DFT results

1. the product complex of the gas-phase reaction CH3C(O)OH + Si(OCH3)(OSiH3)3 → Si(OH)(OSiH3)3 + CH3OC(CH3)O, singlet; second reactant: a molecular model of a methoxy group; surface modeled: silica: ωB97X-D3(BJ) r(C–O) for the bond made in the reaction 1.44 Å, Mayer bond order (MBO) of the C–O bond created during the reaction 0.88
2. gaseous CO: PBE0-D3(BJ) C-O interatomic distance 1.12 Å
3. gaseous CO⁺, doublet, cation of: carbon monoxide: ωB97X-D3(BJ) carbon–oxygen distance 1.109 Å
4. gaseous CO2, name: carbon dioxide: ωB97X-D3(BJ) central atom–ligand distance d(C–O) 1.159 Å, bond angle ∠(O–C–O) 180 °
5. gaseous HNCO⁻, doublet, anion of: isocyanic acid: ωB97X-D3(BJ) (remark: the ion is at best metastable) carbon–oxygen distance 1.225 Å, carbon–nitrogen distance 1.303 Å, nitrogen–hydrogen distance 1.014 Å
6. transition state of the gas-phase reaction Al(CH3CH(CH3)O)(CH3)2 + Si(OCH3)(OSiH3)3 → Al(OSi(OSiH3)3)(CH3)2 + CH3CH(CH3)OCH3, singlet path; second reactant: a molecular model of a methoxy group; surface modeled: silica: ωB97X-D3(BJ) incipient C–O bond distance 2.11 Å, MBO(C···O) for the bond being formed 0.34
7. gaseous cyclo[C(O)CH2CHCHCHCHCHCH]: PBE0-D3(BJ) C-O interatomic distance 1.21 Å, minimum C-C distance 1.340 Å, longest bonded C-C distance 1.51 Å, minimum C-H distance 1.080 Å, length of the longest C-H bond 1.09 Å